Simulation summary

Compound & Space group & System & Functional & Ionization energy [eV] \\
\hline
BeCdSi2P4 & I-4 & (001) surface, ending in half a plane of P over CdSi, from the bulk band edges & r2SCAN meta-GGA & 5.84 \\
Fe$_{5}$(PO$_{4}$)$_{4}$ (0 1 $\bar{1}$) & P$\bar{1}$, triclinic & FeO-terminated, with O beneath, from the bulk band edges & r2SCAN+U & 6.40 \\
Ba$_{3}$InP$_{3}$ (1 0 0) & Pnma, orthorhombic & P-terminated, with Ba beneath, from the bulk band edges & r2SCAN+rVV10 & 2.86 \\
defect chalcopyrite ZnAl$_{2}$Se$_{4}$ (0 0 1) & - & terminated by half a plane of Al, with 2 Se beneath, from the bulk band edges & r2SCAN meta-GGA & 7.47 \\
β-MoSi$_{2}$ (10$\bar{1}$0) & P6$_{2}$22, hexagonal & terminated by 2 Si, with Si beneath, from the bulk band edges & r2SCAN meta-GGA & 4.39 \\
farringtonite Mg$_{3}$(PO$_{4}$)$_{2}$ (0 1 1) & - & O-terminated, with Mg, O, P and O beneath, from the bulk band edges & HSE06 hybrid DFT & 9.14 \\
nickelpicromerite (K$_{2}$Ni(SO$_{4}$)$_{2}$·6H$_{2}$O) & - & (0 1 0) facet, O-terminated, with H beneath, from the bulk band edges & r2SCAN+U & 6.72 \\
CdZnTeSe (01$\bar{1}$8) & R3m, rhombohedral & ZnTe-terminated, with CdSe beneath, from the bulk band edges & HSE06 hybrid DFT & 5.75 \\
SrZnAsF & P4/nmm & (101) surface, ending in As over ZnF, from the bulk band edges & r2SCAN meta-GGA & 4.47 \\
Y$_{3}$ScO$_{6}$ (1 1 0) & Ia$\bar{3}$, cubic & YO$_{3}$-terminated, with 2 Y beneath, from the bulk band edges & HSE06 hybrid DFT & 5.50 \\
gamma-SeO$_{2}$ (0 1 0) & Pmc2$_{1}$, orthorhombic & terminated by half a plane of O, with Se (out of SeO), O (out of SeO), O, half a plane of O and Se beneath, from the bulk band edges & HSE06 hybrid DFT & 8.84 \\
BaTi$_{2}$O$_{5}$ (0 0 1) & C2/m, monoclinic & terminated by half a plane of Ba, with O beneath, from the bulk band edges & r2SCAN meta-GGA & 4.48 \\